DFT results

compound  space group  system  method  result
monoclinic Sr4ON2  P2/m, #10  -  r²SCAN  density 4.30 g/cm^3; decomposition energy (negative if stable) 115 meV/atom; E_coh 4.02 eV/atom; electronic DOS g(EF) 0.25 per eV per atom
orthorhombic VZn  Cmme, #67  (001) facet  r²SCAN  work function φ 4.7 eV
Cu4Pd12S7  I-43m  -  HSE06  calculated energy gap 0.0 eV
tetragonal La2Cu2Ge2NH  P-4m2, #115  -  r²SCAN  decomposition energy (negative if stable) 98 meV/atom
orthorhombic Ni4IrN  Cmmm, #65  (010) facet  r²SCAN  work function φ 4.8 eV
orthorhombic Ag2CrO4  Pnma, #62  -  HSE06  magnetic moment per atom 0.0 μB/atom
tetragonal ZrPdP2  P4/nmm, #129  -  r²SCAN  volume per atom 16 A^3/atom
Zr19O4N17  P3m1  -  PBEsol  magnetic moment per atom 0.0 μB/atom